Computed values

DFT-HSE06 gives a Se_O center in rhombohedral ordered PbZr₀.₅Ti₀.₅O₃ (space group R3m, No. 160) (at the 9b lattice site, whose 1 titanium and 1 zirconium neighbours lie at a mean distance of 2.05 Å) a distance from the Se atom to its nearest neighbour, O (charge +6) of 1.72 Å, a displacement of the Se atom from the lattice site (charge +6) of 2.09 Å, a distance from the Se atom to its nearest neighbour, Ti (charge 0) of 2.39 Å and a displacement of the Se atom from the lattice site (charge 0) of 0.26 Å.